r²SCAN, against HSE06's band edges gives interstitial Br in γ-Y2Si2O7 [P21/c] a donor ionization energy of 4.33 eV, an acceptor charge transition level referenced to the VBM of 2.47 eV and an ionisation energy of the defect's deepest level with respect to the closer band edge of 2.47 eV.

r²SCAN+U gives Cu3Co3Te2O12 [I2_13, #199] an E_f of -1.13 eV per atom.

r²SCAN predicts that ZnGa2Ge3Te2 [C2] has an E_f of -0.14 eV per atom.

GGA-PBEsol gives Mn11Pd21 [P4/mmm] a maximum magnetic moment on an individual atom of 3.84 Bohr magnetons, a saturation magnetic polarisation Js of 0.51 T, a Fermi-level spin polarization magnitude of 6 % and a lowest energy among non-FM spin configurations, referenced to FM of -172 meV per magnetic atom. As measured, Mn11Pd21 (P4/mmm) has an ordered moment of 4 μB (for Mn, neutron diffraction).

r²SCAN predicts that Mg7NbBe8Si16P32 [I-4, #82] has an E_f of -0.40 eV per atom.

r²SCAN gives aluminum in an interstitial position in gamma-dicalcium silicate a change in total cell magnetisation on addition of one aluminum atom of 0.00 Bohr magnetons.

r²SCAN predicts that Ga4GeSb2Se [I-4, #82] has a volume per atom of 26.2 Å³/atom.

r²SCAN gives SrLuCuS3 [Cmcm] (elements: metals) a lowest formation energy of an AB + BA antisite defect pair of 2.05 eV.

r²SCAN predicts that Zr5Rh3 [P6_3/mcm, #193] has an E_f of -0.64 eV per atom.

r²SCAN predicts that Cu4In3AlSe8 [P1] has a net magnetic moment μ of 0.00 Bohr magnetons per atom.

r²SCAN predicts that Mn5Ni8Sn3 [Pm-3m, #221] has a D_calc of 8.54 g/cm^3, an energy above the lowest-energy combination of other phases of 33 meV/atom, a cohesion energy of 4.18 eV per atom and a density of states at the Fermi level of 0.67 per eV per atom.

r²SCAN+rVV10 gives Ge6Sb3Te12F [Cm] (no spin) a calculated electronic band gap of 0.00 eV.